Computed values

crystal & symmetry & case & functional & remark & result \\
\hline
Hf3Co2Cu3 & P-62m & - & SevenNet-0 (machine-learned potential) & doubtful: it relaxed to a cell whose proportions differ from the given one's by over 8% & lowest zone-center optical phonon frequency (negative if imaginary) 71.09 cm⁻¹ \\
tetragonal Ti4AuTl3 & P4/mmm & - & SevenNet-l3i5 (machine-learned potential) & doubtful: it relaxed to a cell whose proportions differ from the given one's by over 8% & lowest zone-center optical phonon frequency (negative if imaginary) 30.02 cm⁻¹ \\
tetragonal Cr2Ir3Cu & P4/mmm & - & SevenNet-0 (machine-learned potential) & - & lowest zone-center optical phonon frequency (negative if imaginary) 63.30 cm⁻¹ \\
monoclinic Nb2BiO6 & C2/m & - & PBEsol & - & lowest zone-center optical phonon frequency (negative if imaginary) 36.04 cm⁻¹ \\
orthorhombic CaGa2Se2Te2 & Cccm & - & HSE06 & - & lowest zone-center optical phonon frequency (negative if imaginary) 35.90 cm⁻¹ \\
tetragonal Ta4Ir & I4/m & - & PET-OMat-S (machine-learned potential) & - & lowest zone-center optical phonon frequency (negative if imaginary) 101.3 cm⁻¹ \\
orthorhombic HfZr2SiO8 & Immm & - & SevenNet-0+D3(BJ) (machine-learned potential) & - & lowest zone-center optical phonon frequency (negative if imaginary) 64.56 cm⁻¹ \\
tetragonal RbMgSb & P4/nmm & - & PBEsol+D3(BJ) & - & lowest zone-center optical phonon frequency (negative if imaginary) 62.59 cm⁻¹ \\
cubic RhSn2 & Fm-3m & - & PBEsol & - & lowest zone-center optical phonon frequency (negative if imaginary) 143.4 cm⁻¹ \\
tetragonal YZrGe & P4/nmm & - & MACE-MPA-0 (machine-learned potential) & - & lowest zone-center optical phonon frequency (negative if imaginary) 93.03 cm⁻¹ \\
monoclinic C7H3IN4 & P21 & pressure: 3 GPa & r2SCAN+D3(BJ) & - & lowest zone-center optical phonon frequency (negative if imaginary) 40.03 cm⁻¹ \\
tetragonal SrY3Mg4 & P4/mmm & - & PBEsol & - & lowest zone-center optical phonon frequency (negative if imaginary) 45.21 cm⁻¹ \\
monoclinic Ca4SnGeSe6 & C2/m & - & PBEsol & - & lowest zone-center optical phonon frequency (negative if imaginary) -42.72 cm⁻¹ \\
orthorhombic Au2Ag2SnBi & Cmcm & - & PET-OMat-S (machine-learned potential) & - & lowest zone-center optical phonon frequency (negative if imaginary) 25.05 cm⁻¹ \\
monoclinic PtPd3Ge4 & Pm & - & SevenNet-l3i5 (machine-learned potential) & - & lowest zone-center optical phonon frequency (negative if imaginary) 56.30 cm⁻¹ \\
monoclinic Mg3P2 & C2/m & - & SevenNet-l3i5 (machine-learned potential) & - & lowest zone-center optical phonon frequency (negative if imaginary) 36.09 cm⁻¹ \\
Lu2BiO2 & I4/mmm & - & SevenNet-0 (machine-learned potential) & - & lowest zone-center optical phonon frequency (negative if imaginary) 37.43 cm⁻¹ \\
tetragonal GeSn4S2Te3 & I4/mmm & - & PET-MAD-S 1.6 (machine-learned potential) & - & lowest zone-center optical phonon frequency (negative if imaginary) -115.3 cm⁻¹ \\
YAgPb & P63/mmc & - & SevenNet-0 (machine-learned potential) & doubtful: it relaxed to a cell whose proportions differ from the given one's by over 8% & lowest zone-center optical phonon frequency (negative if imaginary) -51.94 cm⁻¹ \\
tetragonal Zn3N2 & I4/mmm & - & MACE-MPA-0 (machine-learned potential) & - & lowest zone-center optical phonon frequency (negative if imaginary) 96.18 cm⁻¹ \\
RhCu6 & Fmmm & - & PBEsol & - & lowest zone-center optical phonon frequency (negative if imaginary) -70.48 cm⁻¹ \\
orthorhombic NiAl3 & Pmmm & -0.8% (001) biaxial strain & EAM (force field) & - & lowest zone-center optical phonon frequency (negative if imaginary) 164.0 cm⁻¹ \\
Pd3Ni3Cd2 & Pmmm & - & PBEsol & - & lowest zone-center optical phonon frequency (negative if imaginary) 93.72 cm⁻¹ \\
tetragonal Ta2Nb3 & I4/mmm & - & HSEsol & - & lowest zone-center optical phonon frequency (negative if imaginary) 54.88 cm⁻¹ \\
FePt4Pd4 & I4/mmm & - & PET-OMat-S (machine-learned potential) & - & lowest zone-center optical phonon frequency (negative if imaginary) 96.78 cm⁻¹ \\
rhombohedral ScGa3Al3Sb7 & R3m & - & PET-OMat-S+D3(BJ) (machine-learned potential) & - & lowest zone-center optical phonon frequency (negative if imaginary) 21.73 cm⁻¹ \\
tetragonal AuAlSe2 & I-42d & - & r2SCAN & - & lowest zone-center optical phonon frequency (negative if imaginary) -29.22 cm⁻¹ \\
orthorhombic Cs4Au2PBi & Amm2 & - & PBEsol & - & lowest zone-center optical phonon frequency (negative if imaginary) 24.18 cm⁻¹; strong-absorption onset (α = 10 μm⁻¹) 1.514 eV; power reflection coefficient at 589 nm 35.48 %; refractive index at a wavelength of 589 nm 3.547; k at 589 nm 1.147; refractive index at a wavelength of 193 nm 1.161 \\
rhombohedral Ba4Zn2Al & R-3m & - & MACE-MPA-0 (machine-learned potential) & - & lowest zone-center optical phonon frequency (negative if imaginary) 44.88 cm⁻¹ \\
orthorhombic Au3Sn & Pmmn & - & HSE06 & - & lowest zone-center optical phonon frequency (negative if imaginary) 28.22 cm⁻¹ \\
triclinic Au2AlGaSSe3 & P1 & - & PBEsol & - & lowest zone-center optical phonon frequency (negative if imaginary) 42.09 cm⁻¹; average high-frequency dielectric constant 8.969; directionally averaged long-wavelength refractive index 2.995 \\
tetragonal ZnNiPd6 & P4/mmm & - & MACE-MPA-0 (machine-learned potential) & - & lowest zone-center optical phonon frequency (negative if imaginary) 89.30 cm⁻¹ \\